* the gas-phase reaction Si(CH3)3(NHSi(CH3)3) + Si(OH)(CH3)(OSiH3)2 → Si(CH3)(OSiH3)2(OSi(CH3)3) + Si(CH3)3(NH2), second reactant: a molecular model of a silanol beside a methyl; surface modeled: a low-k organosilicate: transition-state theory with Eckart tunneling on PBE0-D3(BJ)//ωB97X-D3(BJ) (remark: not checked against measurements) log10 rate constant (cm3 molecule-1 s-1, 100 °C, high-P limit) -26.6, log10 rate constant (cm3 molecule-1 s-1, 200 °C, high-P limit) -24.9, log10 rate constant (cm3 molecule-1 s-1, 300 °C, high-P limit) -23.7, log10 rate constant (cm3 molecule-1 s-1, 400 °C, high-P limit) -22.9
* the gas-phase ligand exchange MoOCl4 + Si2H6 → MoH(O)Cl3 + SiH3SiH2Cl: transition-state theory with Eckart tunneling on ωB97M-V//ωB97X-D3(BJ) (remark: not checked against measurements; part of the path wasn't followed, so the barrier may be higher) log10 rate constant (cm3 molecule-1 s-1, 100 °C, high-P limit) -24.3, log10 rate constant (cm3 molecule-1 s-1, 200 °C, high-P limit) -22.2, log10 rate constant (cm3 molecule-1 s-1, 300 °C, high-P limit) -20.8, log10 rate constant (cm3 molecule-1 s-1, 400 °C, high-P limit) -19.8
* formation of NbF4 and CH3F from NbF5 and CH3 via gas-phase abstraction: transition-state theory with Eckart tunneling on ωB97M-V//ωB97X-D3(BJ) (remark: not checked against measurements) log10 rate constant (cm3 molecule-1 s-1, 100 °C, high-P limit) -27.0, log10 rate constant (cm3 molecule-1 s-1, 200 °C, high-P limit) -23.9, log10 rate constant (cm3 molecule-1 s-1, 300 °C, high-P limit) -21.9, log10 rate constant (cm3 molecule-1 s-1, 400 °C, high-P limit) -20.5
* gas-phase ligand-exchange reaction NbI5 + SiH2Cl2 → NbClI4 + SiH2ClI: transition-state theory with Eckart tunneling on r2SCAN-D4//ωB97X-D3(BJ) (remark: not checked against measurements) log10 rate constant (cm3 molecule-1 s-1, 100 °C, high-P limit) -26.9, log10 rate constant (cm3 molecule-1 s-1, 200 °C, high-P limit) -24.5, log10 rate constant (cm3 molecule-1 s-1, 300 °C, high-P limit) -22.9, log10 rate constant (cm3 molecule-1 s-1, 400 °C, high-P limit) -21.7
* gas-phase reaction Hf(MeCp)2(CH3)2 + cyclo[NHSiH2NHSiH2] → Hf(cyclo[NSiH2NHSiH2])(MeCp)2(CH3) + CH4, second reactant: a molecular model of a silazane ring of two Si; surface modeled: silicon nitride: transition-state theory with Eckart tunneling on PBE0-D3(BJ)//ωB97X-D3(BJ) (remark: not checked against measurements; a structure keeps a stray imaginary mode) log10 rate constant (cm3 molecule-1 s-1, 100 °C, high-P limit) -22.1, log10 rate constant (cm3 molecule-1 s-1, 200 °C, high-P limit) -21.1, log10 rate constant (cm3 molecule-1 s-1, 300 °C, high-P limit) -20.3, log10 rate constant (cm3 molecule-1 s-1, 400 °C, high-P limit) -19.8
* reaction of SiHCl3 with HN(CH3)2 to form SiCl3N(CH3)2 and H2 in the gas phase: transition-state theory with Eckart tunneling on ωB97M-V//ωB97X-D3(BJ) (remark: this method missed its lab check on rates) log10 rate constant (cm3 molecule-1 s-1, 100 °C, high-P limit) -31.3, log10 rate constant (cm3 molecule-1 s-1, 200 °C, high-P limit) -28.0, log10 rate constant (cm3 molecule-1 s-1, 300 °C, high-P limit) -25.7, log10 rate constant (cm3 molecule-1 s-1, 400 °C, high-P limit) -24.0
* gas-phase reaction HfCl4 + cyclo[NHSiH2NHSiH2] → Hf(NHSiH2NHSiH2Cl)Cl3, second reactant: a molecular model of a silazane ring of two Si; surface modeled: silicon nitride: transition-state theory with Eckart tunneling on PW6B95-D3(BJ)//ωB97X-D3(BJ) (remark: not checked against measurements; a structure keeps a stray imaginary mode; overstated, as the saddle lies below the reactants) log10 rate constant (cm3 molecule-1 s-1, 100 °C, high-P limit) -12.2, log10 rate constant (cm3 molecule-1 s-1, 200 °C, high-P limit) -12.8, log10 rate constant (cm3 molecule-1 s-1, 300 °C, high-P limit) -13.1, log10 rate constant (cm3 molecule-1 s-1, 400 °C, high-P limit) -13.4
* the gas-phase addition WO2Cl2 + CH4 → W(CH3O)(OH)Cl2: transition-state theory with Eckart tunneling on CCSD(T)//ωB97X-D3(BJ) (remark: not checked against measurements; needs a change of spin, so may be far slower; may be far slower at low pressure; a path in another spin may be far faster; strong spin-orbit coupling is left out; its basis overbinds saddles with such heavy atoms, so the barrier is probably too low) singlet-channel log₁₀[k∞(100 °C)/(cm³ molecule⁻¹ s⁻¹)] -65.5, singlet-channel log₁₀[k∞(200 °C)/(cm³ molecule⁻¹ s⁻¹)] -54.3, singlet-channel log₁₀[k∞(300 °C)/(cm³ molecule⁻¹ s⁻¹)] -47.0, singlet-channel log₁₀[k∞(400 °C)/(cm³ molecule⁻¹ s⁻¹)] -41.9
* gas-phase reaction Hf(N(CH3)2)3Cp + SiH3OH → Hf(N(CH3)2)3(OSiH3) + CpH, second reactant: a molecular model of a lone silanol, in its smallest model; surface modeled: silica: transition-state theory with Eckart tunneling on r2SCAN-D4//ωB97X-D3(BJ) (remark: not checked against measurements) log10 rate constant (cm3 molecule-1 s-1, 100 °C, high-P limit) -19.2, log10 rate constant (cm3 molecule-1 s-1, 200 °C, high-P limit) -18.4, log10 rate constant (cm3 molecule-1 s-1, 300 °C, high-P limit) -17.9, log10 rate constant (cm3 molecule-1 s-1, 400 °C, high-P limit) -17.5
* reaction of TaF5 with N2H4 to form Ta(NH2NH)F4 and HF in the gas phase: transition-state theory with Eckart tunneling on ωB97M-V//ωB97X-D3(BJ) (remark: this method missed its lab check on rates; the pair may be trapped as a complex) log10 rate constant (cm3 molecule-1 s-1, 100 °C, high-P limit) -17.1, log10 rate constant (cm3 molecule-1 s-1, 200 °C, high-P limit) -16.5, log10 rate constant (cm3 molecule-1 s-1, 300 °C, high-P limit) -16.1, log10 rate constant (cm3 molecule-1 s-1, 400 °C, high-P limit) -15.8
* the gas-phase ligand exchange SiCl4 + BH3 → SiHCl3 + BH2Cl: transition-state theory with Eckart tunneling on r2SCAN-D4//ωB97X-D3(BJ) (remark: not checked against measurements) log10 rate constant (cm3 molecule-1 s-1, 100 °C, high-P limit) -19.7, log10 rate constant (cm3 molecule-1 s-1, 200 °C, high-P limit) -18.3, log10 rate constant (cm3 molecule-1 s-1, 300 °C, high-P limit) -17.3, log10 rate constant (cm3 molecule-1 s-1, 400 °C, high-P limit) -16.6
* reaction of SiH2Cl2 with HI to form SiHCl2I and H2 in the gas phase: transition-state theory with Eckart tunneling on CCSD(T)//ωB97X-D3(BJ) (remark: the same calculation in ωB97M-V missed its lab check on rates; its basis overbinds saddles with such heavy atoms, so the barrier is probably too low) log10 rate constant (cm3 molecule-1 s-1, 100 °C, high-P limit) -36.3, log10 rate constant (cm3 molecule-1 s-1, 200 °C, high-P limit) -31.3, log10 rate constant (cm3 molecule-1 s-1, 300 °C, high-P limit) -28.1, log10 rate constant (cm3 molecule-1 s-1, 400 °C, high-P limit) -25.7